crystal, space group, functional, volume-normalized absorption cross section of a small nanosphere in water (400–700 nm) [μm²/μm³], volume-normalized absorption cross section of a small nanosphere in water (700–1350 nm) [μm²/μm³]
TbNiSn, Pnma, r2SCAN, 16, 6.9